Simulation summary

cubic Y27CN26 (Fm-3m) / r²SCANh (remark: the magnetic order is undecided) / net moment: 0.0 μB per atom
Sr3Pd2Zn2P4 (P-3m1) / r²SCAN / net moment: 0.0 μB per atom
cubic Fe2Ge3O8 (P4332) / HSE (remark: the magnetic order is undecided) / net moment: 0.0 μB per atom
tetragonal LaAu2Zn4 (P42/mnm) / r²SCAN / net moment: 0.0 μB per atom